Relaxed structures from a DFT study of Cu substituting for Al at the Σ5 (210)[001] symmetric tilt grain boundary in CsCl-type NiAl

They can include metastable forms and reference structures, such as a clean host or a free molecule. Learned potentials proposed many of the starting structures, and made any amorphous part.

A bicrystal and its third vector (Al87CuNi88), relaxed in r2SCAN:
176
Lattice="5.7275 6.4036 0.0023 -5.7275 6.4036 0.0024 0 0.0106 28.8179" pbc="T T T"
Al -2.15 4.385 0.74
Al 0.714 4.385 0.743
Al 3.578 4.385 0.742
Al 0.714 10.788 0.743
Ni -3.581 6.163 1.604
Ni -0.718 6.163 1.604
Ni 2.145 6.165 1.605
Ni 5.01 6.165 1.603
Al 0.716 1.708 1.884
Al -2.149 8.111 1.886
Al 0.712 8.112 1.884
Al 3.578 8.112 1.884
Ni -0.718 3.6 2.631
Ni 2.146 3.601 2.635
Ni -0.718 10.005 2.635
Ni 2.146 10.004 2.634
Al -2.149 5.527 3.386
Al 0.714 5.528 3.387
Al 3.578 5.529 3.384
Al 0.714 11.931 3.387
Ni -0.717 1.107 3.916
Ni -3.581 7.507 3.923
Ni -0.718 7.507 3.92
Ni 2.145 7.51 3.918
Al -2.149 2.985 4.574
Al 0.717 2.984 4.577
Al -2.149 9.387 4.578
Al 0.712 9.387 4.577
Ni -3.582 4.882 5.264
Ni -0.716 4.882 5.264
Ni 2.147 4.884 5.264
Ni -0.719 11.287 5.264
Al -5.013 6.828 5.874
Al -2.149 6.825 5.874
Al 0.714 6.828 5.871
Al 3.578 6.83 5.869
Ni -0.715 2.333 6.478
Ni -3.579 8.732 6.488
Ni -0.719 8.732 6.486
Ni 2.144 8.737 6.481
Al -2.149 4.27 7.173
Al 0.72 4.269 7.175
Al 3.578 4.268 7.17
Al 0.709 10.672 7.175
Ni -3.586 6.21 7.814
Ni -0.713 6.21 7.814
Ni 2.149 6.215 7.809
Ni 5.008 6.215 7.806
Al 0.715 1.731 8.43
Al -2.149 8.127 8.437
Al 0.714 8.135 8.43
Al 3.578 8.142 8.426
Ni -0.709 3.676 9.087
Ni 2.158 3.662 9.094
Ni -0.729 10.066 9.094
Ni 2.138 10.08 9.089
Al -2.149 5.569 9.74
Al 0.735 5.566 9.748
Al 3.578 5.57 9.733
Al 0.695 11.97 9.748
Ni -0.723 1.091 10.355
Ni -3.59 7.473 10.371
Ni -0.708 7.473 10.368
Ni 2.152 7.495 10.357
Al -2.149 3.028 10.956
Al 0.72 3.017 10.961
Al -2.149 9.402 10.991
Al 0.709 9.421 10.96
Ni -3.602 4.904 11.679
Ni -0.696 4.904 11.679
Ni 2.191 4.89 11.703
Ni -0.762 11.293 11.703
Al -5.035 6.844 12.301
Al -2.149 6.84 12.3
Al 0.737 6.844 12.299
Al 3.578 6.861 12.276
Ni -0.72 2.388 12.789
Ni -3.61 8.741 12.783
Ni -0.688 8.741 12.781
Ni 2.149 8.791 12.792
Al -2.149 4.201 13.665
Al 0.77 4.195 13.669
Al 0.66 10.599 13.669
Cu 3.579 4.049 13.901
Ni -3.599 6.099 14.059
Ni -0.699 6.099 14.059
Ni 2.192 6.124 14.06
Ni 4.965 6.124 14.058
Al -0.71 2.033 15.139
Al -3.564 8.445 15.136
Al -0.734 8.445 15.133
Al 2.139 8.436 15.142
Ni -5.013 6.661 16.002
Ni -2.149 6.653 16
Ni 0.715 6.661 16
Ni 3.578 6.678 16.023
Al 2.164 4.711 16.249
Al -0.734 11.115 16.249
Al -3.587 4.706 16.275
Al -0.711 4.706 16.275
Ni -2.149 2.82 17.033
Ni 0.728 2.822 17.029
Ni -2.149 9.221 17.039
Ni 0.701 9.225 17.029
Al -0.71 0.899 17.786
Al -3.579 7.293 17.784
Al -0.719 7.293 17.781
Al 2.139 7.302 17.788
Ni -2.149 5.308 18.31
Ni 0.724 5.311 18.306
Ni 3.578 5.316 18.311
Ni 0.706 11.715 18.306
Al -0.712 3.438 18.969
Al 2.15 3.436 18.974
Al -0.721 9.84 18.974
Al 2.141 9.841 18.971
Ni 0.72 1.539 19.661
Ni -2.149 7.937 19.663
Ni 0.709 7.943 19.661
Ni 3.578 7.945 19.657
Al -3.582 5.995 20.26
Al -0.716 5.995 20.26
Al 2.147 5.999 20.265
Al 5.01 5.999 20.262
Ni -2.149 4.092 20.872
Ni 0.717 4.093 20.879
Ni 3.578 4.094 20.878
Ni 0.712 10.496 20.879
Al -0.716 2.155 21.564
Al -3.58 8.558 21.572
Al -0.718 8.558 21.569
Al 2.146 8.559 21.567
Ni -5.012 6.614 22.204
Ni -2.149 6.614 22.202
Ni 0.714 6.614 22.202
Ni 3.578 6.616 22.201
Al -3.581 4.692 22.823
Al -0.717 4.692 22.823
Al 2.147 4.694 22.828
Al -0.718 11.098 22.828
Ni -2.149 2.754 23.481
Ni 0.715 2.754 23.486
Ni -2.149 9.159 23.486
Ni 0.714 9.157 23.486
Al -0.717 0.851 24.128
Al -3.581 7.254 24.133
Al -0.718 7.254 24.131
Al 2.146 7.254 24.131
Ni -2.149 5.34 24.763
Ni 0.714 5.341 24.767
Ni 3.578 5.341 24.767
Ni 0.715 11.744 24.767
Al -0.718 3.407 25.359
Al 2.146 3.408 25.363
Al -0.717 9.812 25.363
Al 2.147 9.811 25.361
Ni 0.715 1.519 26.077
Ni -2.15 7.922 26.078
Ni 0.714 7.922 26.077
Ni 3.578 7.921 26.077
Al -3.58 5.978 26.696
Al -0.719 5.978 26.696
Al 2.145 5.978 26.699
Al 5.011 5.978 26.697
Ni -2.15 4.051 27.198
Ni 0.712 4.053 27.201
Ni 3.578 4.052 27.2
Ni 0.716 10.456 27.201
Al -0.717 2.235 28.067
Al -3.582 8.64 28.072
Al -0.718 8.641 28.07
Al 2.146 8.638 28.069
Ni -5.011 6.729 28.473
Ni -2.15 6.73 28.472
Ni 0.712 6.729 28.471
Ni 3.578 6.729 28.472

A bicrystal and its third vector (Al43CuNi44), relaxed in r2SCAN:
88
Lattice="5.7275 0 0 2.8638 6.4036 0.0042 -0.0002 0.0188 28.7942" pbc="T T T"
Al 3.579 4.388 0.747
Al 6.443 4.386 0.746
Ni 5.012 6.167 1.609
Ni 7.873 6.167 1.609
Al 3.579 1.712 1.888
Al 6.443 1.71 1.888
Ni 2.147 3.604 2.637
Ni 5.011 3.604 2.637
Al 3.579 5.531 3.39
Al 6.443 5.53 3.392
Ni 2.148 1.108 3.923
Ni 5.01 1.108 3.923
Al 3.579 2.987 4.58
Al 6.443 2.987 4.58
Ni 5.01 4.887 5.269
Ni 7.875 4.887 5.269
Al 0.715 0.428 5.875
Al 3.579 0.427 5.877
Ni 2.148 2.335 6.486
Ni 5.01 2.335 6.486
Al 3.579 4.272 7.18
Al 6.443 4.274 7.176
Ni 5.007 6.215 7.821
Ni 7.878 6.215 7.821
Al 3.579 1.733 8.432
Al 6.442 1.735 8.431
Ni 2.142 3.672 9.094
Ni 5.015 3.672 9.094
Al 6.442 5.569 9.745
Al 3.579 5.561 9.766
Ni 2.139 1.081 10.356
Ni 5.018 1.08 10.357
Al 3.579 3.02 10.954
Al 6.442 3.015 10.987
Ni 5.034 4.89 11.706
Ni 7.851 4.891 11.705
Al 0.715 0.444 12.306
Al 3.578 0.444 12.269
Ni 2.174 2.359 12.771
Ni 4.983 2.358 12.771
Al 3.578 4.209 13.669
Cu 6.442 4.061 13.893
Ni 5.043 6.125 14.049
Ni 7.84 6.125 14.048
Al 2.135 2.056 15.115
Al 5.021 2.056 15.115
Ni 0.714 0.267 15.981
Ni 3.578 0.289 15.994
Al 2.134 4.721 16.226
Al 5.022 4.721 16.226
Ni 3.578 2.838 17.011
Ni 6.442 2.833 17.018
Al 2.142 0.91 17.766
Al 5.015 0.91 17.766
Ni 3.578 5.321 18.28
Ni 6.442 5.325 18.286
Al 2.146 3.452 18.951
Al 5.011 3.452 18.951
Ni 0.714 1.552 19.645
Ni 3.578 1.553 19.637
Al 5.01 6.011 20.24
Al 7.874 6.011 20.24
Ni 3.578 4.108 20.857
Ni 6.442 4.109 20.858
Al 2.148 2.17 21.547
Al 5.009 2.17 21.547
Ni 0.715 0.227 22.179
Ni 3.578 0.226 22.18
Al 2.147 4.71 22.806
Al 5.01 4.71 22.806
Ni 3.579 2.771 23.464
Ni 6.442 2.772 23.464
Al 2.147 0.868 24.109
Al 5.01 0.867 24.109
Ni 3.579 5.358 24.744
Ni 6.442 5.357 24.747
Al 2.147 3.425 25.341
Al 5.01 3.425 25.341
Ni 0.715 1.536 26.056
Ni 3.578 1.536 26.057
Al 5.01 5.996 26.677
Al 7.874 5.996 26.677
Ni 3.578 4.07 27.181
Ni 6.442 4.069 27.18
Al 2.146 2.253 28.049
Al 5.011 2.253 28.049
Ni 3.578 0.343 28.45
Ni 0.715 0.343 28.451
